We ran SG4 on a vanadium substitutional on copper in theta-Al2Cu [I4/mcm, No. 140] (25% V-doped) and found that its electronic density of states near the Fermi level (within about 0.4 eV) is 0.520 states/eV per atom.
We ran PET-OMat-S (machine-learned potential) on Sc2GaTe [Cmcm] and found that its bulk modulus is 65 GPa.
We ran GGA-PBEsol on cubic RuPdP(110) surface [F-43m, No. 216] (9.8 Å slab) and found that its electronic density of states near the Fermi level (within about 0.2 eV) is 0.542 states/eV per atom.
We ran N12 on a mercury substitutional on zinc in monoclinic Cu2ZnSiSTe3 [Cm, No. 8] (substituted fraction x = 1/4) and found that its energy of substitution is 0.62 eV.
We ran HSE on a phosphorus substitutional on boron in tetragonal tungsten hemiboride [I4/mcm, No. 140] (substituted fraction x = 1/8) and found that its energy of substitution is 0.87 eV.
When tetragonal Zr2ZnAl(100) surface [I4/mmm, No. 139] (8.6 Å slab) is calculated with HISS, the electronic density of states near the Fermi level (within about 0.2 eV) is 0.735 states/eV per atom.
When a copper substitutional on nickel (12-fold site) in trigonal Ti5Ni7 [P-3m1, No. 164] (substituted fraction x = 1/21) is calculated with GGA-PBEsol, the electronic density of states near the Fermi level (within about 0.4 eV) is 1.242 states/eV per atom.
We ran GGA-PBEsol on tetragonal IrNi3(110) surface [P4/mmm, No. 123] (11.0 Å slab) and found that its WF is 5.26 eV.